Calculated properties

compound & space group & method & result \\
\hline
Li2Ca2IrO6 & C2/m & r2SCAN shifted to the HSE06 gap & theoretical blueshift of the absorption onset from the bandgap 0.04 eV; threshold energy for direct absorption of 10 per micrometer 2.41 eV; linear absorption coefficient (direct transitions, 589 nm) 0.00 per μm; theoretical maximum power conversion efficiency of a 0.5 μm thick solar cell from direct absorption 14.4 % \\
CuLiSe & Pnma & r²SCAN & principal EFG component V_zz at the Li site -0.031 ×10²¹ V/m²; Li quadrupolar asymmetry parameter η_Q 0.43; size of the Li NMR quadrupolar coupling C_Q 0.030 MHz; highest zero-field quadrupole resonance frequency of the Li nuclei 0.015 MHz; principal EFG component V_zz at the Cu site -0.51 ×10²¹ V/m²; Cu quadrupolar asymmetry parameter η_Q 0.19 \\
ZrCuTlTe₂S & Cmcm & r2SCAN+rVV10 & occupied Zr 4d band centre relative to E_F -3.29 eV; occupation n_5s per Te atom 1.7; occupied Te 5s band centre relative to E_F -11.46 eV; occupation n_5p per Te atom 4.4; occupied Te 5p band centre relative to E_F -2.88 eV; occupation n_3p per S atom 4.8 \\
NbMg₂B₆ & P6/mmm & r²SCAN & average QTAIM charge of Mg 1.69 e; average QTAIM charge of Nb 1.41 e; average QTAIM charge of B -0.80 e \\